First-principles data

formula	symmetry	system	functional	result	experimental value
Zr4CN3	No. 166	+0.75% biaxial strain parallel to (10-10)	PBEsol	electronic DOS in a window of about ±0.2 eV centered on the Fermi energy 0.300 states/eV per atom; total energy per atom referenced to zero strain 2.068 meV/atom; average in-plane normal stress (+ tensile, − compressive) 3.767 GPa	-
SrNi2Ge2	I4/mmm	+1% uniaxial strain along [001]	LDA	electronic DOS in a window of about ±0.2 eV centered on the Fermi energy 0.641 states/eV per atom; total energy per atom referenced to zero strain 0.384 meV/atom; uniaxial stress (+ tensile, − compressive) 0.681 GPa	-
Rh	-	-	PBE	electronic DOS in a window of about ±0.2 eV centered on the Fermi energy 1.363 states/eV per atom; average Fermi velocity 5.887 10⁵ m/s; GH 153.9 GPa; modulus of elasticity (Hill average) 385.3 GPa; elastic constant C11 412.9 GPa; elastic constant C12 181.1 GPa	shear modulus = 153 GPa, Young's modulus = 379 GPa (293 K, low reliability), C11 = 413 GPa (fcc, 300 K), C12 = 194 GPa (fcc, 300 K)
CdI2-type FeBr2	No. 164	-	r2SCAN	electronic DOS in a window of about ±0.2 eV centered on the Fermi energy 0.778 states/eV per atom; average Fermi velocity 1.633 10⁵ m/s; spin polarisation of the electronic states near the Fermi level -100 %; largest atomic spin magnetic moment 3.487 Bohr magnetons	ordered moment = 4.4 μB (CdI2 type, for Fe, extrapolated to 0 K)
Ti3MoCN	No. 44	+3% [010] uniaxial strain, lateral dimensions fixed	PBEsol	electronic DOS in a window of about ±0.2 eV centered on the Fermi energy 0.454 states/eV per atom; total energy per atom referenced to zero strain 12.37 meV/atom; uniaxial stress (+ tensile, − compressive) 10.45 GPa	-
MnCoPtNi	No. 47	+1.5% biaxial strain parallel to (001)	r2SCAN	electronic DOS in a window of about ±0.2 eV centered on the Fermi energy 0.527 states/eV per atom; average Fermi velocity 5.127 10⁵ m/s; spin polarisation of the electronic states near the Fermi level -32.11 %; largest atomic spin magnetic moment 3.806 Bohr magnetons	-
WTiSi2	No. 26	+3% biaxial strain parallel to (001)	PBEsol	electronic DOS in a window of about ±0.2 eV centered on the Fermi energy 0.700 states/eV per atom; total energy per atom referenced to zero strain 25.51 meV/atom; average in-plane normal stress (+ tensile, − compressive) 9.514 GPa	-
PtCu4	No. 71	-	PBEsol	electronic DOS in a window of about ±0.2 eV centered on the Fermi energy 0.365 states/eV per atom	-
In	No. 221	-	SCAN	electronic DOS in a window of about ±0.2 eV centered on the Fermi energy 0.502 states/eV per atom	-
TiTaC2	No. 166	-	r2SCAN	electronic DOS in a window of about ±0.2 eV centered on the Fermi energy 0.281 states/eV per atom; average Fermi velocity 7.141 10⁵ m/s	-
Ta3W2Pt5	No. 123	(001) biaxial strain, ε∥ = -2.25%, ε⊥ = 0	PBE+rVV10L	electronic DOS in a window of about ±0.2 eV centered on the Fermi energy 0.681 states/eV per atom; total energy per atom referenced to zero strain 33.65 meV/atom; average in-plane normal stress (+ tensile, − compressive) -15.66 GPa	-
CdSnSb2	No. 160	-1.5% biaxial strain parallel to (0001)	PBE	electronic DOS in a window of about ±0.2 eV centered on the Fermi energy 0.241 states/eV per atom; average Fermi velocity 4.621 10⁵ m/s; total energy per atom referenced to zero strain 3.949 meV/atom; average in-plane normal stress (+ tensile, − compressive) -1.164 GPa	-